Relaxed structures from a DFT study of an ordered monolayer of the carboxylic acid C7H6O2 (R-COOH → RCOO* + ½ H2, R = phenyl) on bare Ag(111)

They can include metastable forms, forms that only their symmetry keeps from distorting, and reference structures, such as a clean host or a free molecule. Many lattices were held, and may come from another functional. Learned potentials proposed many of the starting structures, and made any amorphous part.

A slab (24 Ag, 14 C, 10 H and 4 O atoms), relaxed in rev-vdW-DF2 with the first 12 atoms held:
52
Lattice="-8.6477 0 0 0 -4.9927 0 0 0 36" pbc="T T F"
Ag -5.765 -3.328 1
Ag -2.882 -3.328 1
Ag 0 -3.328 1
Ag -7.206 -0.832 1
Ag -4.324 -0.832 1
Ag -1.441 -0.832 1
Ag -7.206 -4.161 3.354
Ag -4.324 -4.161 3.354
Ag -1.441 -4.161 3.354
Ag -5.765 -1.664 3.354
Ag -2.883 -1.664 3.354
Ag 0 -1.664 3.354
Ag -7.211 -2.501 5.723
Ag -4.336 -2.523 5.715
Ag -1.435 -2.503 5.742
Ag -5.753 -0.026 5.715
Ag -2.878 -0.005 5.723
Ag -0.007 -0.006 5.742
Ag -5.767 -3.371 8.042
Ag -4.322 -0.874 8.042
Ag -2.892 -3.378 8.057
Ag -0.017 -3.299 8.078
Ag -7.198 -0.882 8.058
Ag -1.425 -0.803 8.077
O -6.477 -4.626 9.955
O -3.613 -2.127 9.953
O -8.295 -3.309 10.309
O -1.79 -0.816 10.308
C -7.37 -4.072 10.714
C -2.717 -1.576 10.713
H -4.225 -3.486 11.904
H -5.871 -0.995 11.907
C -7.28 -4.372 12.174
C -2.809 -1.877 12.173
C -3.64 -2.913 12.628
C -6.454 -0.418 12.63
H -0.029 -2.823 12.716
H -1.406 -0.335 12.716
C -8.038 -3.626 13.088
C -2.049 -1.135 13.087
C -3.697 -3.208 13.989
C -6.399 -0.714 13.991
H -4.332 -4.025 14.336
H -5.767 -1.534 14.338
C -7.963 -3.913 14.45
C -2.124 -1.422 14.448
C -7.149 -4.956 14.901
C -2.944 -2.461 14.9
H -8.55 -3.321 15.156
H -1.536 -0.832 15.156
H -2.997 -2.693 15.967
H -7.097 -0.195 15.969

A slab (24 Ag, 14 C, 10 H and 4 O atoms), relaxed in rev-vdW-DF2 with the first 12 atoms held:
52
Lattice="-1.4413 7.4891 0 -5.7651 0 0 0 0 36" pbc="T T F"
Ag -5.765 1.664 1
Ag -2.882 1.664 1
Ag -4.324 4.161 1
Ag -1.441 4.161 1
Ag -5.765 6.657 1
Ag -2.882 6.657 1
Ag -4.324 0.832 3.354
Ag -1.441 0.832 3.354
Ag -5.765 3.329 3.354
Ag -2.883 3.329 3.354
Ag -4.324 5.825 3.354
Ag -1.441 5.825 3.354
Ag -5.733 0.046 5.741
Ag -2.848 0.021 5.698
Ag -4.305 2.533 5.722
Ag -1.43 2.515 5.705
Ag -5.737 5.031 5.722
Ag -2.864 5.023 5.74
Ag -2.88 1.678 8.025
Ag -1.425 4.187 8.031
Ag -5.76 1.698 8.067
Ag -4.276 4.186 8.08
Ag -5.719 6.66 8.06
Ag -2.808 6.673 8.052
O -3.51 0.429 9.959
O -0.767 2.916 9.966
O -4.618 4.095 10.31
O -2.92 6.946 10.276
C -5.7 3.567 10.714
C -4 7.453 10.705
H -2.286 2.916 11.9
H -4.744 0.888 11.992
C -2.768 0.05 12.182
C -6.059 3.705 12.157
C -1.558 3.305 12.615
H -2.278 6.697 12.649
C -3.968 0.567 12.69
H -4.153 4.555 12.678
C -5.124 4.234 13.056
C -3.202 7.111 13.06
C -1.871 3.42 13.968
C -4.155 0.667 14.068
H -2.851 3.1 14.323
C -5.44 4.34 14.408
C -3.394 7.213 14.436
H -5.088 1.084 14.456
C -3.147 0.248 14.941
C -0.929 3.929 14.866
H -4.707 4.751 15.105
H -2.608 6.875 15.117
H -1.176 4.008 15.929
H -3.293 0.331 16.022

A slab (24 Ag, 14 C, 10 H and 4 O atoms), relaxed in rev-vdW-DF2 with the first 12 atoms held:
52
Lattice="-1.4413 7.4891 0 -5.7651 0 0 0 0 36" pbc="T T F"
Ag -5.765 1.664 1
Ag -2.882 1.664 1
Ag -4.324 4.161 1
Ag -1.441 4.161 1
Ag -5.765 6.657 1
Ag -2.882 6.657 1
Ag -4.324 0.832 3.354
Ag -1.441 0.832 3.354
Ag -5.765 3.329 3.354
Ag -2.883 3.329 3.354
Ag -4.324 5.825 3.354
Ag -1.441 5.825 3.354
Ag -5.753 0.048 5.734
Ag -2.854 0.018 5.726
Ag -4.311 2.524 5.705
Ag -1.417 2.523 5.711
Ag -5.744 5.033 5.721
Ag -2.86 5.033 5.739
Ag -2.872 1.681 8.016
Ag -4.284 4.175 8.034
Ag -1.445 4.189 8.039
Ag -5.755 6.657 8.04
Ag -5.757 1.716 8.093
Ag -2.875 6.682 8.109
O -4.774 0.233 9.992
O -0.813 3.101 10.03
O -4.515 4.03 10.245
O -2.55 6.915 10.336
C -5.665 3.727 10.696
C -1.477 7.467 10.733
H -3.722 1.215 11.928
H -2.199 3.295 12.085
C -5.985 4.15 12.091
C -5.705 0.406 12.162
H -4.087 5.13 12.324
C -4.549 1.052 12.623
C -1.459 3.845 12.672
H -3.353 7.192 12.653
C -5.034 4.89 12.81
C -1.015 0.194 13.034
C -4.476 1.485 13.945
C -1.729 4.264 13.974
C -5.312 5.305 14.11
H -3.577 1.995 14.297
C -0.933 0.622 14.357
H -2.698 4.042 14.426
C -6.541 4.988 14.695
H -4.574 5.888 14.666
C -5.548 1.271 14.814
H -1.775 0.459 15.035
H -6.766 5.323 15.711
H -5.492 1.621 15.848

A slab (28 Ag, 14 C, 10 H and 4 O atoms), relaxed in rev-vdW-DF2 with the first 14 atoms held:
56
Lattice="-10.089 -2.4964 0 0 -4.9927 0 0 0 36" pbc="T T F"
Ag -7.206 -5.825 1
Ag -4.324 -5.825 1
Ag -8.648 -3.328 1
Ag -5.765 -3.328 1
Ag -2.882 -3.328 1
Ag 0 -3.328 1
Ag -1.441 -0.832 1
Ag -8.648 -6.657 3.354
Ag -7.206 -4.161 3.354
Ag -4.324 -4.161 3.354
Ag -1.441 -4.161 3.354
Ag -5.765 -1.664 3.354
Ag -2.883 -1.664 3.354
Ag 0 -1.664 3.354
Ag -8.687 -4.989 5.723
Ag -5.795 -4.999 5.711
Ag -2.898 -5.018 5.719
Ag -7.246 -2.526 5.746
Ag -4.357 -2.514 5.718
Ag -1.496 -2.531 5.725
Ag -0.021 -0.012 5.732
Ag -4.363 -5.873 8.028
Ag -7.244 -5.8 8.048
Ag -0.023 -3.369 8.044
Ag -1.479 -0.86 8.046
Ag -2.936 -3.36 8.091
Ag -5.823 -3.299 8.073
Ag -8.672 -3.307 8.152
O -0.872 -2.136 9.931
O -3.489 -4.548 10.017
O -5.53 -3.578 10.272
O -9.061 -3.483 10.412
C -4.621 -4.391 10.628
C -10.038 -4.219 10.741
H -1.509 -3.721 11.676
C -4.903 -5.294 11.782
H -6.976 -4.716 11.85
H -2.897 -1.094 11.886
C -0.064 -2.189 12.157
C -6.212 -5.367 12.281
C -3.905 -1.135 12.307
C -0.917 -3.258 12.471
H -8.737 -3.242 12.896
C -9.398 -4.069 13.164
C -6.519 -6.272 13.296
C -4.215 -2.026 13.333
H -7.542 -6.33 13.675
H -3.438 -2.676 13.739
C -1.001 -3.714 13.786
C -5.522 -2.104 13.823
H -1.65 -4.56 14.026
C -9.504 -4.514 14.481
H -5.765 -2.825 14.608
C -0.256 -3.091 14.792
H -8.922 -4.027 15.267
H -0.329 -3.447 15.823

A slab (28 Ag, 14 C, 10 H and 4 O atoms), relaxed in rev-vdW-DF2 with the first 14 atoms held:
56
Lattice="-5.7651 -4.9927 0 1.4413 -7.4891 0 0 0 36" pbc="T T F"
Ag -4.324 -10.818 1
Ag -2.882 -8.321 1
Ag 0 -8.321 1
Ag -4.324 -5.825 1
Ag -1.441 -5.825 1
Ag -2.882 -3.328 1
Ag 0 -3.328 1
Ag -4.324 -9.153 3.354
Ag -1.441 -9.153 3.354
Ag -2.883 -6.657 3.354
Ag 0 -6.657 3.354
Ag -4.324 -4.161 3.354
Ag -1.441 -4.161 3.354
Ag 0 -1.664 3.354
Ag -2.899 -9.97 5.715
Ag -4.363 -7.485 5.716
Ag -1.474 -7.496 5.731
Ag 1.401 -7.466 5.717
Ag -2.909 -4.978 5.684
Ag -0.018 -4.973 5.719
Ag -1.46 -2.476 5.708
Ag -4.353 -10.789 8.05
Ag -4.343 -5.795 8.021
Ag -1.476 -5.814 8.02
Ag -2.934 -3.331 8.024
Ag -2.912 -8.289 8.075
Ag -0.02 -8.277 8.073
Ag -0.036 -3.282 8.078
O -1.513 -3.353 9.962
O -4.103 -10.524 10.244
O -3.769 -8.274 10.165
O -0.12 -8.597 10.305
C -1.729 -2.304 10.693
C -4.095 -9.36 10.765
H -2.244 -4.686 11.867
C -2.237 -2.54 12.076
C -4.527 -9.25 12.193
H -4.393 -7.1 12.226
H 1.001 -6.384 12.407
H -0.915 -7.927 12.527
C -2.459 -3.847 12.533
C -4.638 -7.994 12.805
C -1.071 -8.937 12.912
C 0.914 -5.418 12.909
C -2.944 -4.056 13.821
C -5.072 -7.901 14.127
C -1.55 -9.154 14.202
C 0.49 -5.32 14.233
H -3.115 -5.076 14.177
H -5.183 -6.921 14.596
C -3.207 -2.968 14.657
H -1.78 -8.303 14.848
H 0.238 -6.226 14.791
C 0.377 -4.067 14.842
H -3.597 -3.134 15.664
H 0.026 -3.99 15.873

A slab (28 Ag, 14 C, 10 H and 4 O atoms), relaxed in rev-vdW-DF2 with the first 14 atoms held:
56
Lattice="-5.7651 -4.9927 0 1.4413 -7.4891 0 0 0 36" pbc="T T F"
Ag -4.324 -10.818 1
Ag -2.882 -8.321 1
Ag 0 -8.321 1
Ag -4.324 -5.825 1
Ag -1.441 -5.825 1
Ag -2.882 -3.328 1
Ag 0 -3.328 1
Ag -4.324 -9.153 3.354
Ag -1.441 -9.153 3.354
Ag -2.883 -6.657 3.354
Ag 0 -6.657 3.354
Ag -4.324 -4.161 3.354
Ag -1.441 -4.161 3.354
Ag 0 -1.664 3.354
Ag -2.899 -9.979 5.72
Ag -4.364 -7.48 5.702
Ag -1.473 -7.495 5.715
Ag 1.395 -7.464 5.728
Ag -2.907 -4.975 5.684
Ag -0.015 -4.972 5.722
Ag -1.45 -2.482 5.718
Ag -2.907 -8.279 8.038
Ag -4.352 -5.786 8.012
Ag -1.479 -5.812 8.013
Ag -2.924 -3.324 8.032
Ag -4.357 -10.801 8.081
Ag -0.038 -8.287 8.074
Ag -0.034 -3.297 8.095
O -4.141 -8.225 10.009
O -1.728 -3.356 10.023
O -4.123 -10.479 10.297
O -0.313 -8.588 10.286
C -4.121 -9.289 10.741
C -1.769 -2.285 10.742
H -4.182 -6.941 12.082
H -1.75 -4.614 12.118
C -4.101 -9.091 12.221
C -1.84 -2.463 12.223
H -4.02 -11.204 12.632
H -0.503 -7.834 12.601
C -4.142 -7.797 12.76
C -1.816 -3.749 12.782
C -4.055 -10.205 13.073
C -0.48 -8.826 13.057
C -4.146 -7.621 14.142
C -1.865 -3.905 14.166
C -0.534 -8.989 14.439
C -4.054 -10.022 14.453
H -4.195 -6.611 14.559
H -1.83 -4.908 14.601
C -4.104 -8.731 14.989
C -1.944 -2.782 14.994
H -4.011 -10.89 15.116
H -0.609 -8.112 15.086
H -4.11 -8.59 16.073
H -1.981 -2.908 16.08

A slab (16 Ag, 7 C, 5 H and 2 O atoms), relaxed in rev-vdW-DF2 with the first 8 atoms held:
30
Lattice="2.8826 4.9927 0 -2.8826 4.9927 0 0 0 36" pbc="T T F"
Ag 0 1.664 1
Ag -1.441 4.161 1
Ag 1.441 4.161 1
Ag 0 6.657 1
Ag 0 3.329 3.354
Ag -1.441 5.825 3.354
Ag 1.441 5.825 3.354
Ag 0 8.321 3.354
Ag -1.435 2.503 5.726
Ag -2.875 5.001 5.693
Ag -0.002 4.991 5.681
Ag -1.447 7.478 5.687
Ag 1.458 4.141 7.984
Ag 0.018 6.664 8.012
Ag -0.022 1.664 8.055
Ag -1.448 4.161 8.066
O -0.67 5.386 9.957
O 0.29 1.556 10.293
C -1.476 6.09 10.687
H 0.811 5.296 11.906
C -1.03 6.406 12.077
H 0.116 2.619 12.494
C 0.192 5.914 12.559
C 1.058 2.235 12.891
C 0.608 6.233 13.851
H 1.563 5.854 14.221
C -1.404 7.545 14.181
C -0.189 7.047 14.663
H 0.859 3.196 14.81
H 0.142 7.3 15.673

A slab (16 Ag, 7 C, 5 H and 2 O atoms), relaxed in rev-vdW-DF2 with the first 8 atoms held:
30
Lattice="-5.7651 0 0 0 -4.9927 0 0 0 36" pbc="T T F"
Ag -2.882 -3.328 1
Ag 0 -3.328 1
Ag -4.324 -0.832 1
Ag -1.441 -0.832 1
Ag -4.324 -4.161 3.354
Ag -1.441 -4.161 3.354
Ag -2.883 -1.664 3.354
Ag 0 -1.664 3.354
Ag -0.015 -4.963 5.75
Ag -4.339 -2.484 5.707
Ag -1.439 -2.475 5.722
Ag -2.889 -0.004 5.722
Ag -2.886 -3.329 8.017
Ag -4.316 -0.813 8.04
Ag -0.016 -3.323 8.101
Ag -1.486 -0.822 8.078
O -5.056 -2.144 10.011
O -1.16 -0.887 10.311
C -0.027 -1.323 10.687
H -3.489 -2.078 11.906
C -5.234 -0.812 11.976
H -1.082 -4.405 12.259
C -4.013 -1.3 12.464
C -0.143 -4.785 12.666
C -3.478 -0.777 13.641
C -5.367 -4.264 13.839
H -2.522 -1.151 14.016
C -4.153 -4.757 14.328
H -0.117 -3.456 14.366
H -3.723 -4.339 15.242

A slab (16 Ag, 7 C, 5 H and 2 O atoms), relaxed in rev-vdW-DF2 with the first 8 atoms held:
30
Lattice="2.8826 4.9927 0 -2.8826 4.9927 0 0 0 36" pbc="T T F"
Ag 0 1.664 1
Ag -1.441 4.161 1
Ag 1.441 4.161 1
Ag 0 6.657 1
Ag 0 3.329 3.354
Ag -1.441 5.825 3.354
Ag 1.441 5.825 3.354
Ag 0 8.321 3.354
Ag -1.434 2.503 5.701
Ag 1.429 2.499 5.681
Ag -2.865 4.997 5.719
Ag -0.011 4.993 5.683
Ag -0.025 1.645 8.04
Ag 1.451 4.189 7.975
Ag -0.02 6.677 7.992
Ag -1.453 4.144 8.113
O -0.111 4.25 10.04
O 0.378 2.031 10.217
C 0.489 3.246 10.584
H -0.078 6.967 11.058
C 1.46 3.549 11.679
C -0.237 7.797 11.755
H 0.312 5.177 12.5
C 1.237 4.603 12.574
H -1.21 2.581 12.728
C 0.733 8.13 12.7
C 2.188 4.898 13.55
C -2.38 4.177 13.603
H -1.621 4.43 14.348
H 2.004 5.704 14.263
